First-principles data

[HSE03] K2IrF6 (potassium hexafluoroiridate(IV)) in P-3m1, no. 164: net magnetic moment μ = 0.11 μ_B/atom
[DFT-PBE] Pd7Mn16Sc6 in Fm-3m, no. 225: net magnetic moment μ = 1.80 μ_B/atom
[vdW-DF-C09] VNbO4 in Cmmm: net magnetic moment μ = 0.31 μ_B/atom
[PBE+U] Sr3MnO4F in Cc: net magnetic moment μ = 0.44 μ_B/atom
[DFT-PBE] CoRu2Ni in P-6m2, no. 187, keeping the MoRu2Co lattice (remark: doubtful: the run may have ended in a false, metastable or unconverged electronic or spin state): net magnetic moment μ = 0.00 μ_B/atom
[WC] Fe2SrGeO6 in P4/mmm, no. 123, under 2 GPa: net magnetic moment μ = 0.63 μ_B/atom
[optB88-vdW] ZrVS2Te2 in P-6m2, no. 187: net magnetic moment μ = 0.11 μ_B/atom
[PBE+U] Sr6Y2Cr4O15 in C2: net magnetic moment μ = 0.00 μ_B/atom